First-principles data

At the HSE06 level, Au2CdS3SiTe (No. 8) (remark: without LO-TO splitting) shows a highest Γ-point phonon frequency of 493 1/cm.
According to AM05, Sc4HfTiIr6 (C2/m) (remark: doubtful: it includes the strain energy of another functional's geometry) has a formation enthalpy of -0.9 eV atom⁻¹.
At the LDA level, AsGa2InN2 (No. 44) shows a DOS within ~0.4 eV of E_F of 0.131 states/eV per atom.
According to r²SCAN, Al2Au2GaNiTi3 (No. 38) has an atomic volume of 16 Å³ per atom.
At the r²SCAN level, Zr4CN3 (Pm-3m) shows a lowest zone-centre optic mode frequency (negative when imaginary) of 205.9 1/cm.
At the HSE06 level, BiN3Nb3Ta (No. 8) shows a DOS within ~0.2 eV of E_F of 0.243 states/eV per atom.
According to PBEsol, MoPtRuW (No. 47) has a formation enthalpy of -0.2 eV atom⁻¹.
At the WC level, Mg3N4SnSr (No. 8) (+2.25% biaxial strain parallel to (001), zero out-of-plane strain) shows a theoretical direct band gap of 0.943 eV.
At the HSE06 level, Fe2Sb2Sr (No. 164) (at the lattice parameters of SrMn2Sb2) (remark: doubtful: it relaxed to a cell whose proportions differ from the given one's by over 8%; without LO-TO splitting) shows a highest Γ-point phonon frequency of 197 1/cm.
At the PBEsol level, AgGaTa (No. 129) shows a lowest zone-centre optic mode frequency (negative when imaginary) of 59.86 1/cm.
At the HSE06 level, Ga3AlN2As2 (Cm) shows a formation enthalpy of -0.2 eV atom⁻¹.
At the PET-MAD-S 1.6 (machine-learned potential) level, F6GeLiTl (No. 149) shows a B_0 of 31 GPa.
According to r²SCAN, AuZn2Zr (No. 216) has a DOS within ~0.2 eV of E_F of 0.339 states/eV per atom, an average Fermi velocity of 6.716 10⁵ m/s, a directionally averaged bare plasma frequency of 5.202 eV and a mean ρ_0 × λ over crystal directions of 13.62 10⁻¹⁶ Ω m².
At the B1WC level, AlGa2N2P (No. 44) (+0.5% biaxial strain parallel to (100)) shows a theoretical direct band gap of 1.140 eV.
According to DD-r2SCANH, orthorhombic LaYO3 (Pnma) has a theoretical band gap E_g of 7.3 eV.
According to PBEsol+DMFT, C4VZr3 (No. 65) has a largest paramagnetic-state d-shell local moment at long times of 0.206 μB, a largest instantaneous d-shell magnetic moment of 1.737 μB and a quasiparticle mass enhancement 1/Z of 1.123.